tetragonal K2SbNbO6 [P4/mmm]
functional: PBEsol
density: 5.123 g/cm³
mean distance to the nearest neighbour: 2.151 Å
lattice constant a: 3.985 Å
lattice constant c: 7.936 Å
mean distance from the Sb site to its 6 nearest neighbours: 1.992 Å